Computed values

| Crystal | System | Method | Effective coordination number (ECN) of C | Average length of bonds to C [Å] | Effective coordination number (ECN) of Hf | Average length of bonds to Hf [Å] | Effective coordination number (ECN) of Zr | Average length of bonds to Zr [Å] |
|---|---|---|---|---|---|---|---|---|
| antipolar o-Hf0.5Zr0.5O2 (Pbca) with C substituted at 6.25% of the cation sites | stress-free, one quasi-random Hf15Zr15C2O64 cell | r2SCAN+rVV10 | 3.0 | 1.289 | 6.7 | 2.131 | 6.7 | 2.141 |